Compound & Symmetry & Case & Theory & Remark & Substitution energy [eV] \\
\hline
antifluorite CMg$_2$ & - & Sn incorporated on the Mg sublattice, 1 in 32 & DFT-HSE06 & doubtful: it includes the strain energy of another functional's geometry & 3.5 \\
zircon-type HfO$_4$Si & - & Ru incorporated on the Hf sublattice, 1 in 8 & SOGGA & - & 11.3 \\
Cl$_5$Cs$_2$Sc & P4/mmm & Hf incorporated on the Sc sublattice, 1 in 4 & DFT-r2SCAN & - & 2.3 \\
In$_4$N$_8$ScY$_3$ & Cm & Cd incorporated on the In sublattice (site 3 of 4), 1 in 8 & DFT-PBEsol & - & 1.4 \\
Cu$_2$NiTe$_4$Zn & I$\bar{4}$2m & Cr incorporated on the Cu sublattice, 1 in 8 & PET-OMat-S (machine-learned potential) & - & 0.4 \\
AgCuSiTe$_4$Zn & I$\bar{4}$ & Ga incorporated on the Si sublattice, 1 in 4 & DFT-HSE06 & doubtful: it includes the strain energy of another functional's geometry & -0.5 \\
Ni$_3$Sc$_2$Zn & P6$_3$/mmc & Ti incorporated on the Sc sublattice, 1 in 12 & DFT (LDA) & doubtful: it includes the strain energy of another functional's geometry & 0.6 \\
Se$_2$Te$_4$W$_3$ & P$\bar{6}$m2 & Br incorporated on the Se sublattice, 1 in 8 & rVV10 & - & 1.0 \\